First-principles data

low-density amorphous structure of InGaZnO4 at 4.75 grams per cubic centimetre, O atom (bonded to 2 In and 1 Ga; 3.47 Å from the defect) at an O vacancy holding one H (charge -1; as H on metal; the missing O was bonded to 3 In; nearest metals In at 1.6 Å, In at 1.9 Å, In at 2.1 Å, Zn at 3.0 Å and Zn at 3.3 Å) / r²SCAN (remark: not checked against measurements; a learned potential made the glass; it may ionize in a larger cell; metals trap two of the electrons, and in HSE06 such forms are almost never as stable as charge +1; without the cell's charged background, about 0.2 eV higher per unit of positive charge; with the core hole its sign may differ) / initial-state O 1s binding-energy shift (relative to its element's mean in the defect-free film) 0.02 eV / initial-state O 1s binding-energy shift (relative to the same atom without the defect) -0.04 eV